Simulation summary

We ran DFT (PBEsol) on Bi<sub>2</sub>PrO<sub>4</sub>I (P4/mmm) (12 GPa) and found that its dilatation ΔV/V is -12.56 %.
When SnTiPb<sub>2</sub>O<sub>6</sub> (I4mm) (3 GPa) is calculated with DFT (PBE) (remark: doubtful: the cell's symmetry or starting geometry may have kept it from a lower structure), the dilatation ΔV/V is -7.006 %.
We ran DFT (PBEsol) on Rb2CuSbCl6 (P-3m1) (at 6 GPa) and found that its dilatation ΔV/V is -17.06 %.
We ran DFT (PBE) on SnZrBa<sub>2</sub>O<sub>6</sub> (P4/mmm) (6 GPa) and found that its dilatation ΔV/V is -3.767 %.
When Cu<sub>2</sub>CoTi (P4mm) (1.5 GPa) is calculated with DFT (PBEsol), the dilatation ΔV/V is -0.845 %.
We ran rev-vdW-DF2 on SnSi<sub>2</sub>CGe<sub>2</sub> (P3m1) (8 GPa) and found that its dilatation ΔV/V is -9.765 %.
When VMnAsSb (P3m1) (2 GPa) is calculated with DFT (PBEsol), the dilatation ΔV/V is -1.929 %.
We ran DFT (PBEsol) on W<sub>2</sub>NbTa<sub>2</sub>C<sub>5</sub> (R-3m) (10 GPa) and found that its dilatation ΔV/V is -2.615 %.